Relaxed structures from a DFT study of these cases:
- bulk polar (Pca21) Hf0.5Zr0.5O2; ordered alloy, stress-free
- bulk rock-salt VN; stress-free
- a shorted capacitor of polar (Pca21) Hf0.5Zr0.5O2 (001) between V-ended VN(111) electrodes; 8 cation planes thick, ordered alloy, rock-salt VN strained to fit the film, abrupt single-domain model

They can include metastable forms, forms that only their symmetry keeps from distorting, and reference structures, such as a clean host or a free molecule. Many lattices were held, and may come from another functional. Learned potentials proposed many of the starting structures, and made any amorphous part.

A periodic stack of film and electrode (24 Hf, 40 N, 96 O, 50 V and 24 Zr atoms), relaxed in r2SCAN+rVV10 with its third lattice vector free:
234
Lattice="5.2453 0 0 0.0046 15.1053 0 -2.3883 -3.721 31.6944" pbc="T T T"
Zr 2.537 2.46 0.001
Hf 5.144 4.973 0.022
Hf 5.211 9.946 0.074
Zr 2.594 12.624 0.091
O 3.435 5.949 0.687
O 0.804 6.612 0.716
O 0.792 1.532 0.754
O 3.465 10.991 0.83
O 0.836 11.572 0.792
O 3.406 0.896 0.94
O 4.068 3.52 1.092
O 1.433 3.969 1.092
O 4.092 8.558 1.116
O 4.114 13.642 1.247
O 1.463 13.977 1.164
O 1.457 8.961 1.268
Hf 0.173 2.523 2.474
Zr 2.805 4.914 2.46
Hf 0.21 7.6 2.518
Hf 0.209 12.635 2.518
Zr 2.804 -0.154 2.59
Zr 2.834 9.964 2.557
O 1.908 1.561 3.235
O 4.578 5.901 3.184
O 1.943 6.602 3.198
O 1.971 11.654 3.243
O 4.563 0.887 3.311
O 4.62 10.93 3.255
O 3.854 3.541 3.695
O 1.216 3.919 3.696
O 3.896 8.551 3.735
O 1.249 8.953 3.786
O 3.894 13.58 3.794
O 1.229 13.987 3.775
Zr 2.48 2.538 5.022
Hf -0.141 4.884 5.001
Hf -0.145 -0.145 5.075
Zr 2.485 7.57 5.05
Hf -0.126 9.919 5.061
Zr 2.49 12.605 5.085
O 3.333 0.823 5.734
O 3.348 5.851 5.691
O 0.713 6.582 5.722
O 3.345 10.877 5.72
O 0.726 1.548 5.765
O 0.719 11.614 5.767
O 4.065 3.511 6.263
O 1.416 3.923 6.263
O 4.059 8.537 6.293
O 1.417 8.943 6.307
O 4.058 13.579 6.321
O 1.414 13.985 6.312
Zr 2.817 -0.132 7.59
Hf 0.202 2.561 7.559
Zr 2.824 4.894 7.557
Hf 0.203 7.581 7.569
Zr 2.824 9.92 7.586
Hf 0.203 12.622 7.588
O 1.961 1.591 8.246
O 4.595 5.873 8.243
O 1.973 6.622 8.215
O 1.978 11.655 8.235
O 4.597 0.851 8.259
O 4.598 10.908 8.264
O 3.895 3.517 8.814
O 1.252 3.935 8.818
O 3.901 8.543 8.832
O 1.255 8.957 8.834
O 3.902 13.591 8.836
O 1.257 13.996 8.835
Hf -0.136 -0.146 10.094
Zr 2.482 2.555 10.1
Hf -0.149 4.884 10.092
Zr 2.477 7.571 10.108
Hf -0.141 9.907 10.101
Zr 2.495 12.607 10.104
O 3.335 0.817 10.745
O 3.317 5.832 10.729
O 0.687 6.61 10.747
O 0.712 1.566 10.782
O 3.337 10.873 10.754
O 0.705 11.633 10.76
O 1.412 -1.114 11.351
O 4.043 3.505 11.36
O 1.4 3.931 11.359
O 4.043 8.536 11.366
O 1.396 8.96 11.367
O 4.061 13.583 11.353
Zr 2.827 -0.132 12.609
Hf 0.208 2.567 12.615
Zr 2.82 4.906 12.637
Hf 0.196 7.577 12.625
Zr 2.831 9.911 12.633
Hf 0.211 12.614 12.598
O -0.614 5.818 13.22
O 1.999 6.674 13.195
O 1.997 11.674 13.227
O -0.625 0.828 13.269
O 1.982 1.597 13.267
O -0.624 10.894 13.278
O 3.916 -1.521 13.873
O 1.27 -1.113 13.876
O 3.911 3.485 13.902
O 1.256 3.934 13.906
O 3.908 8.528 13.906
O 1.263 8.978 13.908
Hf -0.135 -0.155 15.1
Hf -0.206 4.862 15.144
Hf -0.164 9.911 15.15
Zr 2.501 12.603 15.104
Zr 2.471 2.549 15.153
Zr 2.421 7.587 15.153
O 3.241 5.795 15.586
O 0.618 6.635 15.633
O 3.317 10.868 15.709
O 3.38 0.831 15.757
O 0.716 1.549 15.788
O 0.738 11.631 15.771
O -1.194 -1.525 16.428
O 1.414 -1.107 16.435
O 3.932 3.469 16.509
O 1.308 3.931 16.452
O 3.949 8.523 16.452
O 1.271 8.997 16.501
Zr 2.879 -0.164 17.639
Hf 0.224 2.553 17.63
Zr 2.708 4.961 17.628
Hf 0.103 7.516 17.596
Hf 0.268 12.653 17.598
Zr 2.833 9.886 17.672
O -0.637 5.666 18.003
O 1.992 6.838 17.986
O -0.886 11.147 18.174
O 1.773 1.378 18.272
O -0.843 1.057 18.576
O 1.724 11.461 18.57
V -0.763 5.461 19.975
V 1.86 6.946 19.976
V 1.704 -2.178 20.091
V -0.901 -0.506 20.054
V -0.789 11.486 20.108
V 1.807 0.921 20.189
V -0.836 2.366 20.225
V 1.782 3.998 20.23
V -0.841 8.426 20.202
V 1.805 10.054 20.2
N 0.12 6.935 21.019
N 2.625 8.466 21.009
N 0.014 9.952 21.006
N 2.791 11.49 21.048
N 0.019 -2.002 21.054
N 2.591 -0.641 21.053
N 0.125 0.864 21.114
N 2.682 2.499 21.06
N -0.058 3.952 21.07
N 2.77 5.442 21.069
V 3.564 -2.094 22.114
V 0.951 2.474 22.145
V 0.973 5.456 22.101
V 3.523 6.994 22.142
V 0.873 11.505 22.139
V 3.534 0.886 22.154
V 0.945 8.434 22.186
V 3.567 9.91 22.265
V 0.862 -0.634 22.513
V -1.693 3.927 22.513
N -0.77 5.495 23.338
N 1.834 6.947 23.338
N 1.806 9.991 23.32
N 1.851 -2.197 23.353
N -0.956 -0.559 23.39
N 1.765 0.919 23.394
N -0.817 2.418 23.41
N 1.723 3.965 23.398
N -0.797 8.436 23.374
N -0.792 11.5 23.358
V 0.127 -1.9 24.458
V 2.635 2.4 24.475
V 2.482 -0.729 24.613
V -0.098 1.015 24.597
V 2.781 5.347 24.553
V -0.02 6.808 24.594
V 2.622 8.558 24.555
V 0.233 10.037 24.596
V 2.639 11.396 24.645
V -0.039 4.059 24.66
N -1.733 6.978 25.645
N 0.903 8.377 25.636
N -1.573 9.937 25.621
N -1.698 -2.138 25.681
N 0.771 -0.433 25.749
N -1.796 0.884 25.712
N 0.9 2.477 25.706
N -1.785 3.786 25.726
N 1.03 5.435 25.706
N 0.893 11.62 25.68
V -0.829 5.37 26.539
V 1.804 9.976 26.488
V 1.773 -1.903 26.572
V -0.813 2.258 26.864
V -0.761 8.413 26.87
V -0.795 11.352 26.861
V -0.927 -0.647 26.974
V 1.61 1.068 26.991
V 1.834 6.994 26.955
V 1.75 3.956 27.076
N 0.001 6.807 27.94
N 2.707 8.649 27.89
N 0.237 9.945 27.944
O 2.643 11.486 27.937
N -0.112 -2.137 27.979
N 2.537 -0.577 27.954
N -0.032 3.895 28.039
N 2.758 5.453 27.99
N 2.696 2.393 28.111
N -0.016 0.836 28.198
V 1.021 8.302 28.84
V -1.543 10.039 28.842
V -1.747 7.066 28.853
V 0.878 -0.778 29.039
V -1.764 0.792 29.009
V 0.895 2.387 28.991
V -1.705 3.904 29.009
V 0.975 5.413 28.968
V 0.538 11.555 29.114
V -1.803 -1.852 29.215
O -0.726 8.489 29.985
O 1.894 6.988 30.088
N 1.688 -2.227 30.195
O -1.072 11.428 30.212
O -1.024 5.382 30.343
O 1.559 10.003 30.309
Hf 2.557 -3.704 31.613
Zr 0.092 3.853 31.669
